Simulation summary

F_i in rutile titanium(IV) oxide was studied in DFT (r2SCAN), where its volume occupied by a single inserted F atom equals 7.4 Å³ and its F-induced change in net cell magnetic moment (one atom added) equals 1 μ_B.

F_i in tetragonal In2Se2S (I4_1md) was studied in r²SCAN+rVV10, where its volume occupied by a single inserted F atom equals -15.8 Å³ and its F-induced change in net cell magnetic moment (one atom added) equals 0.00 μ_B.